DFT results

Within PBEsol+DMFT, substitutional Fe on the Ga site in D019 Mn3Ga (1 in every 6 substituted) (remark: not the ground state) is found to have a largest local d moment surviving at long times in the paramagnet of 3.411 Bohr magnetons and an instantaneous d-shell moment (maximum over sites) of 3.602 Bohr magnetons.
Within HSE06 hybrid DFT, monoclinic La8Pt2Se2TeS3 [C2/m] is found to have a computed bandgap of 0.00 eV.
A (100)-oriented surface of tetragonal ordered Ga0.8Al0.2Sb [I-4] (14.5-Å-thick slab) was studied in HISS, where its computed bandgap equals 1.20 eV. In experiments on Ga0.8Al0.2Sb (alloy, F-43m), the band gap is 0.94 eV (300 K, cast ingot, p-type 8.6e17 to 2.8e18 cm-3, optical).
The (110) surface of Sr2MgBi2 [Cmc21] (4.7 Å film) was studied in optB88-vdW, where its VBM depth below vacuum equals 3.42 eV.
Within DFT (PBEsol), substitutional Rh on the Mn site (14-fold site) in tetragonal manganese(II) nitride (Mn3N2) [P4/mmm] (1 in every 24 substituted) is found to have a lattice parameter a of 2.821 Å, a unit cell dimension c of 11.68 Å, an avg. dopant–NN distance (2 neighbors) of 1.994 Å and a relative variation of the volume per atom of 1.490 %.
Within PET-OMAD-S (machine-learned potential), orthorhombic Nb2VW9 [Immm] is found to have a bulk modulus K of 261 GPa.
tetragonal CdIn8 [I4/mmm] was studied in DFT (PBEsol), where its enthalpy of formation equals 0.01 eV per atom.
A neutral Y-on-Sc antisite in tetragonal Mg2Y3Sc [P4/mmm] (54-atom simulation cell) was studied in HSE06 hybrid DFT, where its DOS within ~0.4 eV of EF equals 0.982 states/eV per atom.
A (010)-oriented surface of monoclinic Ba2SrWO6 [C2/m] (12.0-Å-thick slab) was studied in DFT (PBEsol), where its VBM depth below vacuum equals 4.99 eV.
Within DFT-LDA, a (110)-oriented surface of tetragonal YZrCo2 [P4/mmm] (4.5-Å-thick slab) is found to have a net spin moment of 0.00 Bohr magnetons per atom.
A two-dimensional crystal of monoclinic Hf3TiS3Se5 [Pm] (1-layer) was studied in rVV10, where its EA equals 5.48 eV.
The neutral O self-interstitial in delafossite YbAgO2 (28-atom simulation cell) was studied in r²SCAN+D3(BJ), where its DOS within ~0.4 eV of EF equals 2.267 states/eV per atom.
Zn3CoTe4O12 [P-1] was studied in HSE06 hybrid DFT, where its Hill-averaged shear modulus GH equals 45.98 GPa, its E_VRH equals 115.0 GPa, its maximum local spin moment equals 2.699 Bohr magnetons, its formation energy referenced to the Pnma phases of CoTeO3 and ZnTeO3 equals 0.104 meV/atom, its VRH Poisson's ratio equals 0.251 and its longitudinal wave velocity of the polycrystalline aggregate equals 4.617 km s⁻¹.
A (11-20)-cut slab of MgZnIn (with a thickness of about 9 Å) was studied in DFT (PBEsol) (remark: doubtful), where its DOS within ~0.2 eV of EF equals 0.485 states/eV per atom.
Substitutional Sc on the Ca site in tetragonal Ca2LaIn9 [P4/mmm] (1 in every 4 substituted) was studied in DFT (PBEsol), where its DOS within ~0.4 eV of EF equals 0.496 states/eV per atom.
Within optPBE-vdW, substitutional Bi on the P site (6-fold site) in monoclinic tungsten diphosphide (WP2) [C2/m] (1 in every 24 substituted) (remark: doubtful: it includes the strain energy of another functional's geometry) is found to have a substitution energy of 3.07 eV.
The neutral Se self-interstitial in monoclinic Hf3ZrSe6Te2 [P2/m] (24-atom simulation cell) was studied in r²SCAN+D3(BJ), where its largest host-atom relaxation distance equals 1.304 Å.
Within r²SCAN+SOC, a neutral Ag-on-Sc antisite in La2ScAg [P4mm] (32-atom cell, from the pure elements) (remark: doubtful: it includes the strain energy of another functional's geometry) is found to have an E_f of 0.23 eV.
A neutral Pt vacancy (next to 2 Cr, 8 Pt and 2 Sb) in CrPt6Sb [P4/mmm] (32-atom cell) was studied in DFT (PBEsol), where its DOS within ~0.4 eV of EF equals 0.911 states/eV per atom, its DOS spin polarization near EF equals 48.68 %, its total magnetic moment per cell equals 13.34 Bohr magnetons and its maximum local spin moment equals 2.958 Bohr magnetons.
Within r2SCAN meta-GGA, substitutional Os on the Ru site in tetragonal MgRu2Ge2 [I4/mmm] (1 in every 10 substituted) is found to have a lattice parameter a of 4.213 Å, a unit cell dimension c of 9.553 Å, an avg. dopant–NN distance (4 neighbors) of 2.422 Å and a relative variation of the volume per atom of 0.120 %.
Within PBEsol+DMFT, a (110)-cut slab of VFe2Pt3 (approximately 8 Å in thickness, {110}-oriented with respect to the parent tetragonal axes) is found to have a computed bandgap of 0.00 eV.
Within r2SCAN meta-GGA, a neutral Ni-on-Sn antisite in ZrPdNiSn [F-43m] (32-atom cell, from the pure elements) is found to have an E_f of 1.37 eV.
A (110)-oriented surface of tetragonal Pt4Pd4Bi [I4/mmm] (12.0-Å-thick slab) was studied in DFT (PBEsol), where its γ_surf equals 2.12 J m-2.
Within DFT (PBEsol), a (100)-oriented surface of monoclinic Co3Ag2Al [C2/m] (8.1-Å-thick slab) is found to have a net spin moment of 0.77 Bohr magnetons per atom.
Substitutional S on the Se site (site 1 of 4) in hexagonal ordered In0.75Ga0.25Se [P-6m2] (1 in every 24 substituted) was studied in DFT-LDA (remark: doubtful: it includes the strain energy of another functional's geometry), where its substitution energy equals -0.20 eV.
A (101)-oriented surface of tetragonal La5Cu4Zn [P4/mmm] (3.5-Å-thick slab) was studied in DFT (PBEsol), where its DOS within ~0.2 eV of EF equals 1.363 states/eV per atom.
A (001)-oriented surface of monoclinic Ca2Pd2Au3 [C2/m] (6.4-Å-thick slab) was studied in HSE06 hybrid DFT (remark: doubtful: it includes the strain energy of another functional's geometry), where its γ_surf equals 1.01 J m-2.
A (101)-oriented surface of tetragonal ScZr2Ni2 [P4/mbm] (10.4-Å-thick slab) was studied in r2SCAN meta-GGA, where its average nearest-neighbor distance equals 2.567 Å, its film thickness (nucleus to nucleus) equals 9.579 Å and its minimum distance between any two atoms equals 2.417 Å.
Within r²SCAN+D3(BJ), trigonal ordered HfTe1.75S0.25 [P3m1] is found to have a density of 7.547 g/cm3, an average nearest-neighbor distance of 2.766 Å, a lattice parameter a of 7.850 Å, a unit cell dimension c of 6.757 Å, a mean S–neighbor distance (3 nearest neighbors) of 2.542 Å and a mean Te–neighbor distance (3 nearest neighbors) of 2.881 Å.
Y substituting for Ca in CaRuO3 [P6322] (1 in 6) was studied in HSE06 hybrid DFT (remark: doubtful: the cells may differ in a second way, such as a distortion that only some of them made, so their differences needn't come from the stated change), where its DOS within ~0.4 eV of EF equals 0.227 states/eV per atom.
A sheet of NbS2H [R3m] (2 layers) was studied in DFT-LDA, where its cleavage energy Ecl equals 0.30 J m-2.
Ge substituting for Ga in GaAl3P2As2 [Cmm2] (1 in 4) was studied in DFT-LDA (remark: doubtful: it includes the strain energy of another functional's geometry), where its substitution energy equals 1.46 eV.